Lu2CdSe4 (Fd-3m) by DFT-HSE06 -> calculated least direct gap 1.51 eV, calculated band gap with spin-orbit coupling 1.34 eV
silver magnesium tin selenide Ag₂MgSnSe₄ (No. 82) by r²SCAN+rVV10 -> net moment 0.0 μB/atom
barium copper germanide BaCuGe (No. 194), (101̄1) surface by DFT-r2SCAN -> surface energy 0.8 J/m2
Hf2ON2H2 (R-3m) by r²SCAN+D4 -> net moment 0.0 μB/atom